DFT results

At the DFT (r2SCAN) level, Cl at the coincidence interface of Rh(111) with TiN(001) (most stable site, one solute atom per 1.00 nm², matched at 16:11 surface cells, rotated by 4.3°, TiN strained by 2.4% and -0.8%) (remark: an idealized interface, with no sites tried inside the TiN) shows a shortest Cl-Rh distance from the solute of 2.45 Å, a shortest Cl-Ti distance from the solute of 2.48 Å, a shortest Cl-N distance from the solute of 2.85 Å, a Bader charge of the Cl solute of -0.56 e and a Voronoi volume of the Cl solute of 15.0 Å³.

At the DFT (r2SCAN) level, Cl substituting for Rh at the Σ5 (310)[001] symmetric tilt grain boundary in CsCl-type RhAl (most stable site, one solute atom per 0.84 nm²) shows a shortest Cl-Rh distance from the solute of 2.32 Å, a shortest Cl-Al distance from the solute of 2.34 Å, a Bader charge of the Cl solute of -0.88 e and a Voronoi volume of the Cl solute of 16.3 Å³.

According to DFT (r2SCAN), chlorine at the coincidence-lattice interface of rhodium (111) with the oxygen-terminated (0001) face of α-quartz SiO$_{2}$ (minimum-energy site, areal solute density 1/0.81 nm⁻², commensurate 13:4 surface cells, θ = 13.9°, ε(SiO$_{2}$) = -1.5%, -1.5%) (remark: an idealized interface, with no sites tried inside the SiO2; a lower, rearranged form isn't counted) has a shortest Cl-Rh distance from the solute of 2.33 Å, a shortest Cl-O distance from the solute of 2.90 Å, a shortest Cl-Si distance from the solute of 3.19 Å, a Bader charge of the Cl solute of -0.38 e, a Hirshfeld magnetic moment of the Cl solute of 0.00 μB and a Voronoi volume of the Cl solute of 17.3 Å³.

According to DFT (r2SCAN), chlorine at the coincidence-lattice interface of rhodium (111) with the tantalum-terminated (0001) face of WC-type TaN (minimum-energy site, areal solute density 1/1.00 nm⁻², commensurate 16:13 surface cells, θ = 13.9°, ε(TaN) = 1.5%, 1.5%) (remark: an idealized interface, with no sites tried inside the TaN) has a shortest Cl-Rh distance from the solute of 2.39 Å, a Bader charge of the Cl solute of -0.43 e and a Voronoi volume of the Cl solute of 14.8 Å³.